amorphous InGaZnO4 of low density (5.24 g/cm³), In atom (neighbours O at 2.09, 2.11, 2.19, 2.23 and 2.36 Å; nearest metal Ga at 2.90 Å; 2.26 Å from the defect) at an O vacancy (charge +2; the missing O was bonded to 1 In, 1 Ga and 2 Zn; nearest metals In at 2.3 Å, Zn at 2.4 Å, Zn at 2.5 Å, Ga at 2.8 Å and Zn at 3.4 Å); r2SCAN meta-GGA (remark: such values missed their lab check, which had only other elements; a learned potential made the glass); C_Q(¹¹⁵In) 287 MHz; asymmetry η<sub>Q</sub> of the quadrupole coupling tensor 0.44